Computed values

formula & system & method & remark & result \\
\hline
amorphous HfO$_2$ surface with 6.7 OH groups per nm² & band of the Hf-Cl stretch of Cl bonded to Hf (one mode per cell) at the reacting site after the step O-H* + O-HfCl3* → (O)2HfCl2* + HCl (earlier: HfCl4 binds at O-H and loses Cl as HCl), cell area 1.2 nm² & rev-vdW-DF2 & not checked against measurements; one small patch, and a learned potential made the glass; the product may have lower forms; less sure, as it couples to atoms that were held & infrared intensity I$_⊥$ (per cell, field perpendicular to the surface plane) 15 km/mol \\
bare TiN(100) surface & reaction SiH3* → SiH2* + H* (further dissociation; following SiH3(NiPr2) → SiH3* + NiPr2*; the grafted Si is bonded to no atom of the surface), 1.16 nm² surface cell & r2SCAN+rVV10 & not checked against measurements & barrier height 0.94 eV; reverse reaction barrier 0.51 eV \\